Relaxed structures from a DFT study of the aqueous cleavage of the Ge-O bond of Ge(OH)F2-OSiH3 (a cluster model of SiGe's oxide) by OH⁻; 3 further explicit waters

They can include metastable forms and fragments. Learned potentials proposed many of the starting structures.

The reactants' complex (2 F, 1 Ge, 11 H, 6 O and 1 Si atoms, charge -1, singlet), relaxed in B3LYP-D4 in a continuum of water:
21
pbc="F F F"
O 0.637 -1.886 0.629
Ge -0.858 -1.719 -0.142
F -2.246 -2.255 0.817
F -1.043 -2.726 -1.58
O -1.341 -0.111 -0.705
Si -2.501 0.995 -0.267
O 1.077 1.096 -1.763
O 1.068 0.1 2.397
O 2.689 -0.956 -0.83
O 0.982 2.38 0.771
H 0.893 -0.655 1.768
H -3.843 0.51 -0.67
H -2.178 2.249 -0.983
H -2.476 1.215 1.198
H 1.707 0.378 -1.512
H 0.33 0.076 3.024
H 0.202 0.7 -1.595
H 2.912 -1.626 -1.493
H 1.95 -1.358 -0.294
H 0.996 1.594 1.363
H 1.042 2 -0.132

The products' complex (2 F, 1 Ge, 11 H, 6 O and 1 Si atoms, charge -1, singlet), relaxed in B3LYP-D4 in a continuum of water:
21
pbc="F F F"
O -0.751 -0.668 -1.151
Ge -1.881 -0.304 0.199
F -2.765 0.905 -0.884
F -1.014 -1.522 1.35
O 0.749 1.404 -1.936
Si 1.379 2.349 -0.739
O -3.406 -1.241 0.362
O 1.626 -1.19 1.779
O -1.426 0.993 1.36
O 1.401 -2.334 -0.729
H -0.046 -1.328 -0.932
H 2.463 3.15 -1.355
H 1.936 1.526 0.367
H 0.362 3.27 -0.168
H 0.159 0.645 -1.672
H 0.645 -1.239 1.745
H 1.829 -0.25 1.647
H -3.258 -2.009 0.936
H -1.758 1.846 1.037
H 1.671 -1.952 0.139
H 2.084 -2.052 -1.355

An intermediate (2 F, 1 Ge, 11 H, 6 O and 1 Si atoms, charge -1, singlet), relaxed in B3LYP-D4 in a continuum of water:
21
pbc="F F F"
O -0.27 -1.543 -0.826
Ge 0.126 0.188 -1.132
F 1.188 -0.261 -2.562
F -0.933 0.617 0.371
O -0.961 1.144 -2.181
Si -2.33 2.004 -1.848
O 1.536 1.004 -0.364
O 0.899 -2.357 1.606
O -0.24 -0.137 2.882
O 3.227 -1.024 0.728
H 0.132 -2.091 -1.52
H -3.404 1.141 -1.297
H -2.066 3.119 -0.905
H -2.787 2.57 -3.141
H 1.258 1.44 0.457
H 0.457 -2.181 0.746
H 0.526 -1.658 2.189
H -1.043 -0.316 3.394
H -0.559 0.179 2.008
H 2.487 -1.561 1.093
H 2.759 -0.277 0.302

An intermediate (2 F, 1 Ge, 11 H, 6 O and 1 Si atoms, charge -1, singlet), relaxed in B3LYP-D4 in a continuum of water:
21
pbc="F F F"
O 0.231 -1.716 -0.438
Ge -1.035 -0.812 0.293
F -2.46 -1.363 -0.736
F -1.843 -1.46 1.75
O -1.39 0.914 -0.016
Si -2.44 1.631 -1.068
O 1.867 1.711 0.434
O 1.917 -2.219 1.536
O 0.299 -0.005 1.75
O 2.022 -0.131 -1.549
H 1.316 -2.161 0.73
H -2.175 3.088 -0.991
H -2.218 1.175 -2.463
H -3.854 1.381 -0.694
H 1.955 1.129 -0.368
H 1.375 2.489 0.131
H 1.641 -3.021 2.005
H 0.936 -0.732 1.959
H 0.862 0.7 1.31
H 1.675 0.151 -2.408
H 1.32 -0.749 -1.168

An intermediate (2 F, 1 Ge, 11 H, 6 O and 1 Si atoms, charge -1, singlet), relaxed in B3LYP-D4 in a continuum of water:
21
pbc="F F F"
O 0.722 -0.751 -1.398
Ge -0.859 -0.041 -1.106
F -1.642 -0.99 -2.466
F -1.285 1.469 -1.952
O -2.004 -0.693 0.097
Si -3.171 -1.857 -0.024
O 1.936 2.399 -0.401
O 2.647 -0.001 0.133
O -0.257 1.184 0.35
O 1.047 -0.235 2.116
H 1.493 -0.449 -0.78
H -3.721 -2.032 1.342
H -4.266 -1.442 -0.936
H -2.609 -3.148 -0.49
H 2.286 3.024 0.251
H 2.385 1.501 -0.201
H 3.496 -0.437 -0.022
H 0.128 0.659 1.127
H 0.51 1.775 0.053
H 1.805 -0.21 1.428
H 1.36 0.275 2.878

An intermediate (2 F, 1 Ge, 11 H, 6 O and 1 Si atoms, charge -1, singlet), relaxed in B3LYP-D4 in a continuum of water:
21
pbc="F F F"
O -1.751 1.111 1.676
Ge -0.706 1.367 0.172
F -0.117 2.992 0.877
F -2.027 2.224 -0.778
O -1.118 -0.31 -0.48
Si -1.855 -1.614 0.161
O 0.873 0.519 1.327
O 1.96 -1.617 0.209
O 0.551 1.546 -1.182
O 1.861 -0.513 -2.256
H -1.74 1.919 2.211
H -1.695 -2.746 -0.79
H -1.265 -2.026 1.464
H -3.314 -1.402 0.37
H 0.514 0.249 2.188
H 1.983 -1.317 -0.738
H 2.887 -1.748 0.461
H 1.252 -0.962 -2.861
H 1.058 2.361 -1.054
H 1.296 -0.305 0.93
H 1.353 0.272 -1.908

An intermediate (2 F, 1 Ge, 11 H, 6 O and 1 Si atoms, charge -1, singlet), relaxed in B3LYP-D4 in a continuum of water:
21
pbc="F F F"
O 0.289 1.254 1.734
Ge 1.422 0.302 0.644
F 1.764 -0.889 2.042
F 2.934 1.263 1.074
O -0.266 -0.97 0.209
Si -0.199 -2.239 -0.884
O 0.917 1.407 -0.768
O -2.596 0.165 0.437
O 2.288 -0.846 -0.524
O -1.632 2.11 -1.152
H 0.301 0.856 2.616
H 0.149 -1.784 -2.247
H -1.572 -2.805 -0.913
H 0.739 -3.272 -0.403
H 1.34 1.113 -1.587
H -1.173 -0.545 0.37
H -2.759 0.501 1.331
H -0.668 1.88 -1.018
H 2.8 -1.491 -0.014
H -2.355 0.965 -0.106
H -1.722 3.023 -0.842
